- amorphous ternary oxide containing gallium and zinc in a mole ratio of 1 to 2, Zn atom (bonded to 4 O at 1.88 to 1.99 Å), sample 2, generated by quenching, no defect introduced: LAK on r2SCAN geometries (remark: such values missed their lab check; a learned potential made the glass) ⁶⁷Zn C_Q 27.3 MHz
- Pt [Fm-3m]: DFT (PBEsol) (remark: not checked against measurements) bulk ballistic conductance per unit area along [1-10] at 300 K 2.14 ×10¹⁵ S/m²
- the reaction RuO* → Ru* + O* on Ru(0001): rev-vdW-DF2 (remark: this method puts whole depositions too far uphill) reaction energy with each species adsorbed separately -0.51 eV
- β-Si3N4(0001) with 6.0 NH2/nm² and 6.0 NH/nm², band of the wag of NH2 bonded to two Si (mixed with the twist of NH2 bonded to two Si; one mode per cell) at the reacting site after the step N-H* + MoCl5 → N-MoCl4* + HCl, 1.5 nm² surface cell: r2SCAN+rVV10 (remark: the product may have lower forms) band composition (share of the assigned motion) 78 %
- the gas-phase dissociation Ir(C5Me5)(C2H4) → Ir(C5Me5) + C2H4: ωB97M-V//ωB97X-D3(BJ) (remark: not checked against measurements; a ground state's spin is unsure) dissociation energy at 0 K 2.96 eV
- SiH(CH3)3 adsorbed on Co(0001): r2SCAN+rVV10//rev-vdW-DF2 (remark: the same calculation in rev-vdW-DF2 missed its lab check on binding energies; some starts fell apart, so it may be short-lived) Gibbs adsorption energy within the harmonic approximation at 200 °C and 10 Pa 0.62 eV, Gibbs adsorption energy within the harmonic approximation at 300 °C and 10 Pa 0.83 eV, Gibbs adsorption energy within the harmonic approximation at 400 °C and 10 Pa 1.04 eV
- Si0.5Ge0.5(100)-(2×1), with one H on each dimer atom, after replacing 3.3 H per nm² by Br, reaction H(surface) + HBr(g) → Br(surface) + H2(g), 1.23 nm² supercell: rev-vdW-DF2//r2SCAN+rVV10 (remark: r2SCAN+rVV10 missed its lab check on metals; one random arrangement of the alloy) mean differential reaction energy over the range from zero to this coverage -0.92 eV, avg. reaction energy, initial coverage 1.6 nm⁻², final coverage as stated -0.92 eV
- 3C-SiC [F-43m], interstitial Fe: r2SCAN meta-GGA minimum Fe–Si interatomic distance in charge state +2 2.08 Å, minimum Fe–Si interatomic distance in charge state +1 2.07 Å, minimum Fe–C interatomic distance in charge state 0 1.85 Å